{"formula": "Cr3PO7", "sg": "R3m", "xc": "r2SCAN meta-GGA", "highest spin moment of any atom [μB]": 2.940}
{"formula": "Mn2PCl", "sg": "P4mm", "xc": "vdW-DF-cx", "highest spin moment of any atom [μB]": 3.575}